First-principles data

gas-phase dissociative electron attachment e⁻ + SiHEt → SiEt⁻ + H
functional: r2SCAN-D4//ωB97X-D3(BJ)
remark: not checked against measurements
reaction threshold energy from thermochemistry at 0 K: 2.05 eV

gas-phase dissociative electron attachment e⁻ + Al(OEt)3 → Al(OEt)2 + OEt⁻
functional: PBE0-D3(BJ)//ωB97X-D3(BJ)
remark: not checked against measurements
reaction threshold energy from thermochemistry at 0 K: 3.13 eV